DFT results

Co8FeNi3 (10-10) (space group P-31m, no. 162), 11.1 Å film by HSE06 -> total magnetic moment per atom 1.8 μB/atom
Cu2HgSe2SiTe2 (110) (space group Fmm2, no. 42), 14.8 Å film by r2SCAN -> work function 5.4 eV
YPt6B2 (space group P6/mmm), neutral B vacancy, 54-atom cell by PBEsol -> density of states N(E) averaged over approximately E_F ± 0.4 eV 0.335 states/eV per atom
V2NiSi2 (space group C2/m), (001) surface, 7.6 Å film by r2SCAN -> work function 4.3 eV
CaPb2Br6, sheet by r2SCAN -> valence band maximum below the vacuum level 7.3 eV
Al3PtRu2 (space group Cmmm, no. 65) by PBEsol -> bulk modulus 218 GPa
CPdTa2 (space group R-3m, no. 166), neutral Pd-on-Ta antisite, 28-atom cell by r2SCAN -> average outward displacement of the defect's nearest neighbors 0.063 angstrom, maximum host-atom displacement 0.218 angstrom
Rh5W (10-10) (space group P-62m, no. 189), 4.1 Å film by PBEsol -> surface energy per unit area 3.0 J/m^2
InBi3SSeTe4 (space group Cm) by r2SCAN (remark: doubtful) -> harmonic mean of the directional hole effective masses 0.300 m_e
FeMn5Ni4 (space group P4/m, no. 83), neutral Fe-on-Mn antisite (8-fold site), 30-atom cell, from the pure elements by r2SCAN -> E_form 0.6 eV
Al2HfPd4Ti (space group P-6m2, no. 187) by HSE06 -> computed band-gap energy 0.0 eV
Al4AsInP4 (space group R3m, no. 160), neutral In vacancy, 40-atom cell by PBEsol (remark: doubtful: the moment doesn't fit the electron count, so bands are partly filled on this k-mesh) -> net magnetic moment of the simulation cell (spin only) 1.119 Bohr magnetons, largest on-site spin moment 0.353 Bohr magnetons
Ga2Te5 (space group C2/m, no. 12), ultrathin sheet, 1 layer by rVV10 -> valence band maximum below the vacuum level 5.1 eV
Sc3NiCu2 (space group Cmmm), (010) surface, 20.2 Å film by r2SCAN -> nearest-neighbor distance averaged over all atoms 2.698 angstrom, film thickness measured between the outermost atomic centers 18.01 angstrom, separation of the closest pair of atoms 2.618 angstrom
Hf2S4TaTe2 (space group P3m1, no. 156), Sb-for-Te substitution (next to 3 Ta), 1 in 8 by r2SCAN (remark: doubtful: it includes the strain energy of another functional's geometry) -> energy of substitution 0.8 eV
CuIr2Nb (100) (space group I4/mmm, no. 139), 3.9 Å film by r2SCAN -> surface energy per unit area 2.9 J/m^2
Ir3P8Rh (space group P1, no. 1) by evGW0@r2SCAN -> computed band-gap energy 1.3 eV
Ba3Ga2 (space group C2/c) by PET-OMat-S (machine-learned potential) -> G_VRH 7.40 GPa, Young's modulus (Voigt–Reuss–Hill average) 19.64 GPa, Poisson's ratio (Voigt–Reuss–Hill average) 0.327, polycrystalline longitudinal sound velocity 2.436 km s⁻¹, transverse elastic wave velocity in the polycrystal 1.235 km s⁻¹, Debye temperature derived from elastic moduli 122.8 K
Cu2NbSi4Zr (space group P4mm, no. 99), Ta-for-Zr substitution, 1 in 4 by WC -> density of states N(E) averaged over approximately E_F ± 0.4 eV 0.211 states/eV per atom
ZnTe (space group P6422), Ta substituting for Zn, 1 in 12 by PET-OMat-S (machine-learned potential) -> energy of substitution 2.7 eV
OSe3Zn2 (space group Pn-3m, no. 224) by mBEEF -> formation energy per atom 0.2 eV atom⁻¹
CaGaPt2Sn (100) (space group P4/nmm, no. 129), 8.5 Å film by r2SCAN+SOC -> work function 4.0 eV
In5Sn (space group R32), (10-10) surface, 8.2 Å film by LDA (remark: doubtful: it includes the strain energy of another functional's geometry) -> surface energy per unit area 0.6 J/m^2
AuSiY (space group P6_3mc, no. 186), neutral Au vacancy, 24-atom cell by WC -> density of states N(E) averaged over approximately E_F ± 0.4 eV 0.468 states/eV per atom